Computed values

Task: estimate the optB88-vdW result for a (11-20) film of AlBN2 (~7 Å slab cut parallel to {110} of the cubic parent structure, with Sb occupying the outermost Al sites).
Answer: calculated band gap 2.09 eV